DFT results

According to r2SCAN, B6 Be4 O12 S1 [I-43m] has a magnitude of e²qQ/h at the B site of 0.022 MHz, a frequency of the uppermost B NQR line of 0.011 MHz, an oxygen electric field gradient (V_zz) of -10.5 ×10²¹ V/m², an O-site field-gradient asymmetry parameter of 0.53, a magnitude of e²qQ/h at the O site of 6.49 MHz and a frequency of the uppermost O NQR line of 1.86 MHz.
At the r2SCAN+U level, ZnNiSnF6 [P312] shows a magnitude of e²qQ/h at the Ni site of 0.663 MHz, a frequency of the uppermost Ni NQR line of 0.331 MHz, a tin electric field gradient (V_zz) of -2.04 ×10²¹ V/m², a Sn-site field-gradient asymmetry parameter of 0.00, a fluorine electric field gradient (V_zz) of -6.96 ×10²¹ V/m² and a F-site field-gradient asymmetry parameter of 0.15.
At the r2SCAN level, Ba3PdIn [C2/m] shows a magnitude of e²qQ/h at the In site of 219 MHz and a frequency of the uppermost In NQR line of 35.5 MHz.
According to r2SCAN, Cr2 Na3 S6 Zr1 [C2/m] has a magnitude of e²qQ/h at the Zr site of 15.6 MHz and a frequency of the uppermost Zr NQR line of 4.65 MHz.